First-principles data

Calculations on CoPt (space group #129) with DFT (LDA) yield a magnetic moment per atom of 1.02 μ_B/atom. In the lab, CoPt (L1_0, P4/mmm) shows a saturation moment per atom of 0.95 μB (sample only partially ordered, neutron diffraction).
With DFT-r2SCAN, we obtain for CoFeNi3 (space group #63) a magnetic moment per atom of 1.38 μ_B/atom.
Calculations on the (11-20) surface of FeCo4Ni2 (space group R3m) (6.1 Å film) with DFT-r2SCAN yield a magnetic moment per atom of 1.71 μ_B/atom.
With DFT-PBEsol, we obtain for the (101) surface of HfVAu4 (space group P4/mmm) (9.6 Å film) a magnetic moment per atom of 0.36 μ_B/atom.
With DFT (LDA), we obtain for the (101) face of Al5MnPd4 (space group #123) (slab thickness = 11.8 Å) a magnetic moment per atom of 0.18 μ_B/atom.
Calculations on the (110) face of FePt2W (space group #123) (slab thickness = 7.7 Å) with r2SCAN+rVV10 yield a magnetic moment per atom of 0.85 μ_B/atom.
Calculations on Mn2Rh3Ge (space group P-3m1) with WC yield a magnetic moment per atom of 1.49 μ_B/atom.
With HSE12s, we obtain for the (10-10) face of GeMnTa (space group #189) (slab thickness = 5.6 Å) (remark: doubtful: the result may owe much to the strain of another method's geometry) a magnetic moment per atom of 1.04 μ_B/atom.